Task: estimate the r2SCAN+rVV10 result for the reaction Sc(OH)2* + F* + H2O(g) → Sc(OH)3* + HF(g) at a top Sc atom (originally bonded to 5 F) on ScF3(100) at its fivefold site (1.62 nm² cell) (remark: not checked against measurements; includes a rearrangement of the surface).
Answer: reaction energy of the ligand uptake step 0.60 eV

Q: What does HSE06 hybrid DFT give for a nearest-neighbor Cu_i–Sc_Hf pair in monoclinic hafnium oxide (#14) (charge +1, spin 1/2, about C1 symmetry, nucleus: O with 1 Cu at 1.90 Å, 2 Hf at 2.10 to 2.17 Å and 1 Sc at 2.22 Å, 1.9 Å from the atom with the most spin)?
A: The N_p↑ − N_p↓ in the atom's PAW sphere is 0.077 electrons.

Task: estimate the HSE06 hybrid DFT result for Cu on Si's site in 3C-SiC (F-43m) (3C polytype, charge -2, spin 1/2, about C1 symmetry, nucleus: C with 3 Si at 1.80 to 1.83 Å and 1 Cu at 2.03 Å, 2.03 Å from the atom with the most spin).
Answer: ¹³C hyperfine tensor eigenvalue with the smallest absolute value 8.97 MHz, A(¹³C) principal value (second largest in magnitude) 9.87 MHz, largest-magnitude principal value of the ¹³C hyperfine tensor 32.8 MHz and core-polarization correction to the ¹³C Fermi-contact hyperfine coupling -8.09 MHz

Q: What does rev-vdW-DF2 give for an ordered monolayer of the sulfonic acid C6H6O3S (R-SO3H → RSO3* + ½ H2, R = phenyl) on bare Ag(111) surface (remark: this kind of calculation missed its lab check)?
A: The surface density that minimises the energy per adsorbed molecule (3.47, 3.97 and 4.63 compared) is 4.63 molecules/nm².

Task: estimate the HISS + transition-state theory with a kT/h prefactor result for an O vacancy near the interface of amorphous SiO2 on amorphous InGaZnO4 (0.8 Å into the amorphous InGaZnO4 from interface 1, total charge +2, reaction: among the atoms of H in the O vacancy + H on a nearby anion, a step that breaks Zn-O, Zn-O, O-H and Si-H and forms Ga-O, Zn-O, Zn-O, O-H and Si-H) (remark: one path at one site in one model; a more direct path may be much lower; may include a change elsewhere in the stack; only one step of a longer route, starting from an intermediate; not checked against measurements).
Answer: log10 of the ZPE-corrected reverse rate constant in s⁻¹ at 125 °C 1.8 and log10 of the ZPE-corrected reverse rate constant in s⁻¹ at 400 °C 6.6

Task: estimate the r2SCAN+rVV10 result for 0.7 nm⁻² HCl adsorbed on β-Si3N4(0001) with 6.0 nm⁻² OH and 6.0 nm⁻² NH (surface area of 1.50 nm² per cell) (remark: the starting surface has a lower form).
Answer: E_HOMO of the slab's top half (vs. vacuum level) -7.14 eV and E_LUMO − E_vac for the upper half of the slab -1.75 eV

Task: estimate the rev-vdW-DF2 with HSE06 band edges result for Ca_Zr in ordered Hf0.5Zr0.5O2 (#4) (ordered alloy, chemical potentials referenced to the elemental phases) (remark: not checked against measurements).
Answer: defect formation enthalpy with the Fermi energy at midgap 2.63 eV and lowest-formation-energy charge state at midgap -2 e

Task: estimate the G₀W₀@r2SCAN + r2SCAN relaxation energies result for interstitial Au in α-quartz GeO2 (P3121) (remark: a lower state may be missing; spin-orbit coupling matters here, and is left out; less sure for a partly filled d or f shell; an unsure finite-size correction; the carriers may be the host's own; a charge may not be stable; the host's gap may be too narrow; not converged with the cell's size; not checked against measurements).
Answer: E(3+/2+) - E_VBM 1.10 eV

Task: estimate the r2SCAN+rVV10 result for the band of the symmetric Si-Cl stretch of Cl bonded to Si (mixed with the Si-Si stretch of Si bonded to three Cl and Si; the highest in wavenumber of 3 such; one mode per cell) at the reacting site after the step O-H* + Si2Cl6 → O-Si(SiCl3)Cl2* + HCl (SiCl3 = trichlorosilyl) on amorphous InGaZnO4 with 6.9 OH per nm² (1.2 nm² cell) (remark: one small patch, and a learned potential made the glass; the product may have lower forms).
Answer: average length of the bonds undergoing the stretching vibration 2.054 Å, axial component of the bond's Cartesian interatomic force constant 14.1 eV/Å² and contribution of the assigned motion to the band 48 %

Task: estimate the r2SCAN+rVV10 result for a gain peak (mostly the rock of CH3 bonded to N; the lower in wavenumber of 2 such) in the infrared difference spectrum (after less before, reacting groups only, field normal to the surface, 20 cm-1 line width) of the step HfCp(NMe2)3 → Hf(C5H5)(NMe2)2* + NMe2* on bare Si(100), with buckled dimers (p(2×2)) (1.2 nm² cell) (remark: not checked against measurements; the product may have lower forms).
Answer: height-matched single-line IR intensity gained per simulation cell 2.9 km/mol

Q: What does r2SCAN+rVV10 give for a Cl atom (in Cl3Si; bonded to Si; Cl-Si 2.07 Å; one of 2 alike) of the adsorbed product of the step Si2Cl6 → SiCl3* + SiCl3* (SiCl3 = trichlorosilyl) on unfunctionalized (10-10) face of ZnO in the wurtzite structure (θ = 0.75 nm⁻²) (remark: the product may have lower forms)?
A: The height h above the top non-H atom of the adsorbate-free slab is 2.7 Å.

Q: What does optB88-vdW//rev-vdW-DF2 give for CF2O adsorbed on the Rh (100) facet (remark: the same calculation in rev-vdW-DF2 missed its lab check on binding energies; some starts fell apart, so it may be short-lived)?
A: The ΔG_ads (harmonic approximation, 200 °C, 10 Pa) is 0.47 eV, the ΔG_ads (harmonic approximation, 300 °C, 10 Pa) is 0.74 eV and the ΔG_ads (harmonic approximation, 400 °C, 10 Pa) is 1.00 eV.